{"compound": "ordered Ga0.5Al0.5N", "space_group": "P3m1, no. 156", "method": "DFT-LDA", "ΔE relative to Pmn21 [meV atom⁻¹]": 3.14}
{"compound": "HGaO2", "space_group": "Pnnm, no. 58", "method": "DFT (PBE)", "ΔE relative to Pmn21 [meV atom⁻¹]": 12.37}
{"compound": "ordered In0.5Al0.5N", "space_group": "P3m1, no. 156", "method": "DFT (PBEsol)", "ΔE relative to Pmn21 [meV atom⁻¹]": 49.69}
{"compound": "MgCaF4", "space_group": "Cmc2_1, no. 36", "method": "r2SCAN meta-GGA", "remark": "doubtful: it includes the strain energy of another functional's geometry", "ΔE relative to Pmn21 [meV atom⁻¹]": -65.79}
{"compound": "Ga2NAs", "space_group": "P-4m2, no. 115", "method": "DFT (PBEsol)", "ΔE relative to Pmn21 [meV atom⁻¹]": 108.1}
{"compound": "VTiO4", "space_group": "Cmmm, no. 65", "method": "DFT-LDA", "remark": "doubtful: it includes the strain energy of another functional's geometry", "ΔE relative to Pmn21 [meV atom⁻¹]": -103.2}
{"compound": "stannite SnZnCu2S4", "method": "rSCAN", "remark": "doubtful: it includes the strain energy of another functional's geometry", "ΔE relative to Pmn21 [meV atom⁻¹]": -5.62}
{"compound": "ordered Mg0.5Zn0.5O", "space_group": "P3m1, no. 156", "method": "r2SCAN meta-GGA", "remark": "doubtful: it includes the strain energy of another functional's geometry", "ΔE relative to Pmn21 [meV atom⁻¹]": -0.28}
{"compound": "Zn2SSe", "space_group": "P-4m2", "method": "DFT (PBEsol)", "ΔE relative to Pmn21 [meV atom⁻¹]": -2.88}
{"compound": "chalcopyrite AgGaS2", "space_group": "I-42d", "method": "LAK", "remark": "doubtful: it includes the strain energy of another functional's geometry", "ΔE relative to Pmn21 [meV atom⁻¹]": -117.3}
{"compound": "ordered Cd0.5Hg0.5Se", "space_group": "P-4m2, no. 115", "method": "DFT-LDA", "ΔE relative to Pmn21 [meV atom⁻¹]": 0.70}
{"compound": "tetragonal SnO", "method": "SevenNet-0 (machine-learned potential)", "remark": "doubtful: it includes the strain energy of another functional's geometry", "ΔE relative to Pmn21 [meV atom⁻¹]": -74.77}